Simulation summary

## SnZnSe2 (R3m)
r2SCAN0 results
computed minimum direct band gap: 1.710 eV

## LaAuN (P4/nmm)
DFT (PBEsol) results
mean atomic volume: 17.7 Å3/atom

## InAl2As3 (Pmn2_1)
r2SCAN meta-GGA results
unit-cell parameter a: 4.108 Å
b-axis length: 12.37 Å
c-axis lattice parameter: 5.802 Å
calculated density: 4.431 g/cm³
average nearest-neighbor distance: 2.479 Å

## In5B2AsSb6 (R3m)
DFT-LDA results
remark: doubtful: it includes the strain energy of another functional's geometry
E_f: 0.23 eV atom⁻¹

## ordered Cd0.5Zn0.5Se0.75Te0.25 (C2)
r2SCAN+D3(BJ) results
computed energy gap: 1.24 eV

## chalcopyrite MgSiN2
DFT (PBEsol) results
E_f: -1.25 eV atom⁻¹

## Ga2Al2N3As (Cmm2)
HSE06 hybrid DFT results
computed minimum direct band gap: 0.381 eV

## ordered AgZnAl0.5Ga0.5Te3 (P1), 1.5 GPa
DFT (PBEsol) results
minimum optical phonon frequency ω_min at the Γ point (imaginary modes negative): 28.89 cm-1